First-principles data

According to DFT (PBEsol), HfTi₃C₄ in No. 65 has an E_form of -0.91 eV per atom. At the vdW-DF3-opt2 level, TlPS₃ in No. 71 shows an E_form of -0.43 eV per atom. At the r²SCAN+SOC level, Na₂CaSnBr₆ in No. 146 shows an E_form of -1.75 eV per atom. According to hybrid DFT (HSE06), Zr₂ZnAl in No. 47 (remark: doubtful: it includes the strain energy of another functional's geometry) has an E_form of -0.37 eV per atom. According to hybrid DFT (HSE06), Ca₂Cu₂SbAs in No. 187 has an E_form of -0.85 eV per atom. At the DFT (LDA) level, Sc₄ZrO₄ in No. 87 (remark: doubtful: it includes the strain energy of another functional's geometry) shows an E_form of -2.96 eV per atom. According to DFT (r2SCAN), Sr2Mg3AsP7 in Cm has an E_form of -0.71 eV per atom. According to r²SCAN+rVV10, Hf₂CrMn₂Fe in No. 12 (remark: doubtful: it includes the strain energy of another functional's geometry) has an E_form of -0.17 eV per atom.